First-principles data

Within DFT-PBEsol, Li₂H₂SeO₅ [P2₁] is found to have a formation energy of -1.4 eV/atom. Experiment gives Li2H2SeO5 (P21) a formation enthalpy of -1420 kJ/mol, or -1.4717 eV/atom (single crystal, 298.15 K, solution calorimetry).

GeSi₄ [Cm] was studied in GFN1-xTB (tight binding), where its calculated widest gap near the Fermi level equals 0.396 eV and its calculated gap between filled and empty levels equals 0.396 eV. Experimentally, Si0.8Ge0.2 (alloy, amorphous) has an optical gap of 1.62 eV (film, hydrogenated (a-Si1-xGex:H), glow discharge).

A neutral Ta vacancy in Ta [Im-3m] (32-atom cell, from the pure elements) was studied in DFT-PBEsol, where its formation energy equals 3.0 eV. Experimentally, Ta (Im-3m) has a vacancy formation energy of 2.8 eV (monovacancy formation enthalpy, positron annihilation).

Within PBEsol0, Hg₂SeS [P4̄m2] (remark: doubtful: it includes the strain energy of another functional's geometry) is found to have an energy of mixing from HgS and HgSe in the F-43m structure of 4.144 meV/atom.

Within optB88-vdW, Ti_Lu in AuCu3-type Pd₃Lu (12.5% Ti doping) (remark: doubtful) is found to have a density of states within about 0.4 eV of the Fermi level of 0.429 states/eV per atom.

Within DFT-PBEsol, Va_Pt⁰ in AgPtSr₂As₂ [P6̄m2] (supercell of 24 atoms) is found to have a mean outward shift of the defect site's first shell of neighbours of 0.089 Å and a largest shift of a host atom of 0.089 Å.

Within DFT-PBEsol, SbNi2AlO6 [R3] is found to have a largest spin moment on one atom of 1.497 μB.

The (110) surface of VFe [Pm-3m] (6.0 Å film) was studied in DFT (LDA) (remark: doubtful: it includes the strain energy of another functional's geometry), where its surface energy equals 2.8 J/m2.

Al_Pb (next to 3 S and 3 Te) in Pb₃SSeTe [P3m1] (substituted fraction x = 1/12) was studied in DFT-PBE (remark: doubtful), where its net spin moment of the cell equals 0.331 μB and its largest spin moment on one atom equals 0.036 μB.

Within DFT-PBEsol, Bi₃TlK₂S₆ [C2/m] (remark: doubtful: it relaxed to a cell whose proportions differ from the given one's by over 8%) is found to have a calculated band gap of 1.0 eV.

the (010) titanium monosilicide surface [Cmmm] (film thickness 6.2 Å) was studied in DFT-PBE, where its work function equals 3.6 eV.

Within DFT-PBEsol, the (112̄0) Hg₂CdS₃ surface [P3m1] (film thickness 6.2 Å) is found to have a mean distance to the nearest neighbour of 2.480 Å, a distance between the film's outermost nuclei of 4.480 Å and a shortest distance between two atoms of 2.452 Å.

Sn₂Au₇Rb₄ [R3̄m] was studied in DFT-PBE (remark: doubtful: it includes the strain energy of another functional's geometry), where its formation energy equals -0.3 eV/atom.

Within DFT-PBE, a sheet of PdTa2Te3Se3 (remark: doubtful) is found to have a work function of 4.6 eV.

wurtzite zinc monoxide [P6₃mc] was studied in HSE06@PBE, where its calculated band gap equals 2.6 eV. Experimentally, ZnO (P63mc) has a band gap of 3.2 eV (300 K).

Ge_P (site 2 of 5) in In₇N₂P₅ [Cm] (10% Ge doping) was studied in DFT-PBEsol, where its calculated gap between filled and empty levels equals 0.000 eV.